First-principles data

polar Pca2_1 Hf0.5Zr0.5O2(111) slab between the (0001) faces of two ruthenium electrodes shorted together, 6 cation planes thick, ordered alloy, hcp Ru strained to fit the film, abrupt single-domain model, polarization counted from cubic fluorite, with 1/2 O added for each outermost cation at its top interface, polarized away from the top interface, planes counted from the interface that the polarization points away from / r2SCAN+rVV10 (remark: not checked against measurements) / average Bader charge of the cations in cation plane 1: 2.64 e / average Bader charge of the cations in cation plane 2: 2.68 e / average Bader charge of the cations in cation plane 3: 2.67 e / average Bader charge of the cations in cation plane 4: 2.67 e / average Bader charge of the cations in cation plane 5: 2.67 e / average Bader charge of the cations in cation plane 6: 2.53 e
short-circuited MoN(0001)/ZrO2(111)/MoN(0001) capacitor with a polar Pca2_1 film and Mo-terminated electrodes, abrupt single-domain model, 6 cation planes across the film, NiAs-type MoN lattice-matched to the film by strain, polarization (cubic fluorite reference) pointing toward higher plane numbers / r2SCAN+rVV10 (remark: not checked against measurements; the film became distorted at an interface) / average Bader charge of the cations in cation plane 1: 2.51 e / average Bader charge of the cations in cation plane 2: 2.68 e / average Bader charge of the cations in cation plane 3: 2.68 e / average Bader charge of the cations in cation plane 4: 2.68 e / average Bader charge of the cations in cation plane 5: 2.68 e / average Bader charge of the cations in cation plane 6: 2.39 e
short-circuited TiN(111)/Ga0.67Sc0.33N(0001)/TiN(111) capacitor with a wurtzite film and Ti-terminated electrodes, 8 cation planes thick, ordered alloy with zigzag chains of the rarer cation, rock-salt TiN strained to fit the film, single domain, planes counted from the interface that the polarization points away from / r2SCAN+rVV10 (remark: not checked against measurements; an interface reacted) / average Bader charge of the cations in cation plane 1: 1.04 e / average Bader charge of the cations in cation plane 2: 1.66 e / average Bader charge of the cations in cation plane 3: 1.70 e / average Bader charge of the cations in cation plane 4: 1.70 e / average Bader charge of the cations in cation plane 5: 1.70 e / average Bader charge of the cations in cation plane 6: 1.68 e
a shorted capacitor of polar (Pca21) Hf0.5Zr0.5O2 (001) between Mo(110) electrodes, 8 cation planes thick, ordered alloy, bcc Mo strained to fit the film, abrupt single-domain model, polarization counted from cubic fluorite, with Ti in place of all the outermost cations at its top interface, polarized toward the top interface, planes counted from the interface that the polarization points away from / r2SCAN+rVV10 (remark: not checked against measurements) / average Bader charge of the cations in cation plane 1: 2.46 e / average Bader charge of the cations in cation plane 2: 2.67 e / average Bader charge of the cations in cation plane 3: 2.67 e / average Bader charge of the cations in cation plane 4: 2.67 e / average Bader charge of the cations in cation plane 5: 2.67 e / average Bader charge of the cations in cation plane 6: 2.67 e
short-circuited Pt/PbTiO3/Pt heterostructure (tetragonal P4mm film, all layers (001)-oriented), 17 cation planes thick, ending in TiO2, at -2% biaxial strain, fcc Pt strained to fit the film, abrupt single-domain model, planes counted from the interface that the polarization points away from / r2SCAN+rVV10 (remark: not checked against measurements) / average Bader charge of the cations in cation plane 1: 2.24 e / average Bader charge of the cations in cation plane 2: 1.43 e / average Bader charge of the cations in cation plane 3: 2.27 e / average Bader charge of the cations in cation plane 4: 1.42 e / average Bader charge of the cations in cation plane 5: 2.27 e / average Bader charge of the cations in cation plane 6: 1.42 e
(001)-oriented ferroelectric BaTiO3 film (P4mm) sandwiched between short-circuited nickel-terminated NiAl(001) electrodes, thickness 17 cation planes, terminated by BaO, NiAl in the CsCl structure strained to match the ferroelectric, abrupt junctions, single-domain state, plane 1 at the interface that P points away from / r2SCAN+rVV10 (remark: not checked against measurements) / average Bader charge of the cations in cation plane 1: 1.46 e / average Bader charge of the cations in cation plane 2: 2.28 e / average Bader charge of the cations in cation plane 3: 1.56 e / average Bader charge of the cations in cation plane 4: 2.29 e / average Bader charge of the cations in cation plane 5: 1.56 e / average Bader charge of the cations in cation plane 6: 2.29 e
short-circuited TiN(111)/ZrO2(001)/TiN(111) capacitor with a polar Pca2_1 film and Ti-terminated electrodes, 8 cation planes thick, rocksalt TiN coherently strained to the film, sharp interfaces, no domain walls, polarization with respect to cubic fluorite, plane number increasing across the film in the polarization direction / r2SCAN+rVV10 (remark: not checked against measurements) / average Bader charge of the cations in cation plane 1: 2.20 e / average Bader charge of the cations in cation plane 2: 2.67 e / average Bader charge of the cations in cation plane 3: 2.68 e / average Bader charge of the cations in cation plane 4: 2.68 e / average Bader charge of the cations in cation plane 5: 2.68 e / average Bader charge of the cations in cation plane 6: 2.67 e
short-circuited IrO2(100)/Hf0.5Zr0.5O2(001)/IrO2(100) capacitor with a polar Pca2_1 film and O-terminated electrodes, 8 cation planes thick, ordered alloy, rutile IrO2 strained to fit the film, abrupt single-domain model, polarization counted from cubic fluorite, polarized from bottom to top, with one O moved from the film's outermost layer into the electrode at the bottom interface, one per 79 Å², neutral cell, planes counted from the interface that the polarization points away from / r2SCAN+rVV10 (remark: not checked against measurements; the defect is spread over several sites; the film became distorted at an interface) / average Bader charge of the cations in cation plane 1: 2.63 e / average Bader charge of the cations in cation plane 2: 2.67 e / average Bader charge of the cations in cation plane 3: 2.67 e / average Bader charge of the cations in cation plane 4: 2.67 e / average Bader charge of the cations in cation plane 5: 2.67 e / average Bader charge of the cations in cation plane 6: 2.67 e
short-circuited Pt(111)/wurtzite Al0.67Sc0.33N(0001)/Pt(111) capacitor, 8 cation planes thick, ordered alloy with zigzag chains of the rarer cation, fcc Pt strained to fit the film, single domain, with 1 N added for each outermost cation at its top interface, polarized toward the top interface, planes counted from the interface that the polarization points away from / r2SCAN+rVV10 (remark: not checked against measurements) / average Bader charge of the cations in cation plane 1: 2.23 e / average Bader charge of the cations in cation plane 2: 2.23 e / average Bader charge of the cations in cation plane 3: 2.23 e / average Bader charge of the cations in cation plane 4: 2.23 e / average Bader charge of the cations in cation plane 5: 2.23 e / average Bader charge of the cations in cation plane 6: 2.23 e
FE Hf0.5Zr0.5O2(001) (Pca2_1) between Co-terminated CoSi2(001) plates with no voltage across them, 8 cation planes thick, ordered alloy, fluorite-type CoSi2 strained to fit the film, abrupt single-domain model, polarization counted from cubic fluorite, polarized from bottom to top, with one O moved from the film's outermost layer into the electrode at the bottom interface, one per 53 Å², neutral cell, planes counted from the interface that the polarization points away from / r2SCAN+rVV10 (remark: not checked against measurements; the electrode is strained by up to 5.1%) / average Bader charge of the cations in cation plane 1: 2.52 e / average Bader charge of the cations in cation plane 2: 2.66 e / average Bader charge of the cations in cation plane 3: 2.66 e / average Bader charge of the cations in cation plane 4: 2.67 e / average Bader charge of the cations in cation plane 5: 2.67 e / average Bader charge of the cations in cation plane 6: 2.67 e
short-circuited W(110)/wurtzite GaN(0001)/W(110) capacitor, 8 cation planes thick, bcc W strained to fit the film, single domain, planes counted from the interface that the polarization points away from / r2SCAN+rVV10 (remark: not checked against measurements; an interface reacted) / average Bader charge of the cations in cation plane 1: 1.25 e / average Bader charge of the cations in cation plane 2: 1.62 e / average Bader charge of the cations in cation plane 3: 1.62 e / average Bader charge of the cations in cation plane 4: 1.62 e / average Bader charge of the cations in cation plane 5: 1.62 e / average Bader charge of the cations in cation plane 6: 1.62 e
shorted Hf0.5Zr0.5O2-based FeCAP (Pca21 phase, (111) orientation) with Rh(111) electrodes, 6 cation planes thick, ordered alloy, fcc Rh strained to fit the film, abrupt single-domain model, polarization counted from cubic fluorite, polarized from bottom to top, with one O vacancy just above cation plane 5 from the bottom (by its place in the cubic fluorite), on a site that is threefold in the bulk, one per 45 Å², neutral cell, planes counted from the interface that the polarization points away from / r2SCAN+rVV10 (remark: not checked against measurements; the defect is spread over several sites) / average Bader charge of the cations in cation plane 1: 2.59 e / average Bader charge of the cations in cation plane 2: 2.67 e / average Bader charge of the cations in cation plane 3: 2.67 e / average Bader charge of the cations in cation plane 4: 2.67 e / average Bader charge of the cations in cation plane 5: 2.66 e / average Bader charge of the cations in cation plane 6: 2.46 e